First-principles data

Formula, Space group, System, Method, Surface energy [J/m²]
NbAu4, I4/m, "(101) surface, 10.5 Å film", r2SCAN, 1.36